RPBE predicts that a thin (001)-oriented layer of metallic silver (Ag) (around 10 angstroms thick, outermost silver swapped out for copper) has a density of states N(E) averaged over approximately EF ± 0.2 eV of 0.283 states/eV per atom. RPBE gives a neutral aluminum-site vacancy (V_Al) (site 3 of 3) in aluminium oxide (Al2O3) (space group R-3, no. 148) (40-atom host supercell) a net spin magnetic moment per cell of 3 Bohr magnetons and a maximum spin magnetic moment on a single atom of 0.356 Bohr magnetons. GGA-PBEsol predicts that an oxygen-on-nitrogen substitution (O_N) in tantalum(III) nitride (TaN) (space group P-3m1, no. 164) (biaxial ε∥ = -1.5% on (0001), doping level 1/18) has a unit-cell edge length a of 2.849 angstrom, a c of 5.917 angstrom, a mean dopant–neighbour distance over the 6 closest atoms of 2.244 angstrom and a per-atom volume change ΔV/V0 of 0.318 %. PBE+D3(BJ) gives a neutral In vacancy (site 1 of 4) in In2AlP2Sb (space group P3m1) (36-atom cell) (remark: doubtful) a net spin magnetic moment per cell of 0.031 Bohr magnetons and a maximum spin magnetic moment on a single atom of 0.007 Bohr magnetons. PBE+D3(BJ) predicts that Cu2InAlO4 (space group Pnnm, no. 58) (remark: doubtful: it includes the strain energy of another functional's geometry) has an E_form of -1.53 eV atom⁻¹. HSE06@PBE gives the (0 0 1) rock-salt lead monoselenide surface (space group Fm-3m, no. 225) (9.1 Å thick film) a CBM depth below vacuum of 3.57 eV. Experiment gives PbSe (Fm-3m) an electron affinity of 4.2 eV. r²SCAN predicts that the (1 0 0) CaMnBi2 surface (space group P4/nmm, no. 129) (9.0 Å thick film) (remark: not the ground state; doubtful) has an electron work function of 3.69 eV. DFT-LDA predicts that Sr2NbTiO6 (space group P4/mmm, no. 123) has a calculated VBM–CBM gap of 0.00 eV. BLYP gives NiFeSb (space group R3m, no. 160) a maximum spin magnetic moment on a single atom of 2.974 Bohr magnetons. PET-MAD-S 1.6+D3(BJ) (machine-learned potential) gives K4AgAuP2 (space group C2/m, no. 12) a B0 of 28 GPa. GGA-PBEsol predicts that the (1 0 0) Zr4CP4 surface (space group I4/mmm, no. 139) (6.9 Å thick film) has an average nearest-neighbor distance ⟨dNN⟩ of 2.396 angstrom, a film thickness measured between the outermost atomic centers of 5.045 angstrom and a closest atom–atom distance of 2.088 angstrom. GGA-PBEsol gives a neutral nitrogen-site vacancy (V_N) (site 2 of 2) in beta-trisilicon tetranitride (28-atom host supercell) a net spin magnetic moment per cell of 1 Bohr magnetons and a maximum spin magnetic moment on a single atom of 0.107 Bohr magnetons. PBE+D3(BJ) predicts that a two-dimensional structure of ZrSn3Se8 (space group P-3m1, no. 164) (1-layer) has an ionization potential (IP) of 5.94 eV. optB88-vdW gives a two-dimensional structure of aluminium monoselenide (AlSe) (space group C2/m, no. 12) (4-layer-thick film) an ionization potential (IP) of 5.01 eV. B3LYP predicts that Sc4AlInN6 (space group Cm, no. 8) has a calculated VBM–CBM gap of 2.21 eV. GGA-PBE predicts that CdSnS3 (space group R-3, no. 148) (remark: without LO-TO splitting) has a highest Γ-point phonon frequency of 319 cm-1. GGA-PBEsol predicts that N-melilite La2Si3N4O3 has an E_form of -2.21 eV atom⁻¹. r²SCAN predicts that the (0001) LiAg2 surface (space group P-3m1, no. 164) (13.7 Å thick film) has an electron work function of 3.94 eV. GGA-PBEsol gives the (001) surface of epsilon-Ti2N (space group P42/mnm) (6.0 Å film) a γ_surf of 2.98 J m⁻². GGA-PBEsol predicts that the (11-20) surface of Ga3AsSb2 (space group P3m1) (4.2 Å film) has an ionization potential (IP) of 4.99 eV. r²SCAN gives Sc2Al (space group P63/mmc) a unit-cell edge length a of 4.892 angstrom and a c of 6.167 angstrom. In the lab, Sc2Al (P63/mmc) shows a = 4.888, c = 6.166 Å (Ni2In type, powder, X-ray diffraction). r²SCAN predicts that a thin (10-10)-oriented layer of MnPdGe (around 10 angstroms thick, outermost palladium swapped out for platinum) has a density of states N(E) averaged over approximately EF ± 0.2 eV of 0.325 states/eV per atom, an electron spin polarization in an energy window around EF of 5.39 % and a maximum spin magnetic moment on a single atom of 3.981 Bohr magnetons. SevenNet-l3i5 (machine-learned potential) gives Sr3NbO4 (space group Pm-3m, no. 221) an average volume per atom of 15.7 Å³/atom. GGA-PBE predicts that CoZnTe2 (space group R3m) has a net magnetic moment μ of 0.41 Bohr magnetons per atom.